Calculations on the (110) surface plane of alpha-zinc metaphosphate with HSE06, as a correction to r²SCAN (remark: about 2.3 eV more on a face of like energy) yield an electron affinity χ calculated with HSE06 of 2.16 eV and an ionisation energy (IE) of the most stable crystal face calculated with HSE06 of 9.19 eV.